First-principles data

formula  space group  case  method  remark  result
ordered Rb0.8K0.2H  R-3m  -  r²SCAN  -  cell length a 4.194 Å; unit cell dimension c 51.48 Å
In5GaP4Sb2  Cm  Pb(In) center (site 2 of 5), substituted fraction x = 1/15  MS-PBEl  -  calculated E_gap (HOMO-LUMO) 0.000 eV
Mo3GaB3  Imm2  -  r²SCAN  doubtful: the cell and its end members may not have kept one structure  mixing energy relative to Mo3B4 and Mo3Ga4 in the Immm structure 26.47 meV per atom
vacancy-ordered double perovskite Rb2HfCl6  Fm-3m  (111) surface, 11.7 Å film  HSE  -  electron affinity 2.23 eV
IrBiSb  P21/c  (100) face, 18.3 Å slab  r2SCAN+SOC  doubtful: it includes the strain energy of another functional's geometry  surface energy γ 0.83 J/m^2
VPt3  P21/m  -  r²SCAN  -  shortest interatomic contact 2.639 Å
LaAuAl  Imm2  -  HSE12s  -  electronic DOS in a window of about ±0.2 eV centered on the Fermi energy 0.478 states/eV per atom
MoIrCo2  P4/mmm  Rh(Ir) center, substituted fraction x = 1/8  r²SCAN  -  electronic DOS in a window of about ±0.4 eV centered on the Fermi energy 0.776 states/eV per atom; spin polarisation near the Fermi level 9.14 %; net spin magnetic moment per cell 11.56 Bohr magnetons; largest local magnetic moment (spin contribution) 0.970 Bohr magnetons
V9Te7Se  P1  -  GGA-PBEsol  -  E_form -0.38 eV atom⁻¹
Co4PdNi  P-6m2  (11-20) face, 5.1 Å slab  BEEF-vdW  doubtful: it includes the strain energy of another functional's geometry  surface energy γ 2.11 J/m^2
ScTe  P63/mmc  Sn substituting for Sc, 25% Sn  r²SCAN  -  cell length a 4.093 Å; unit cell dimension c 15.64 Å; average of the 6 shortest interatomic distances from the doping site 3.532 Å; relative change in mean atomic volume 11.67 %
Ta4W3Ir  Pmmm  Hf(Ta) center (next to 8 W), Hf doping level: 12.5%  HSE12s  -  electronic DOS in a window of about ±0.4 eV centered on the Fermi energy 0.451 states/eV per atom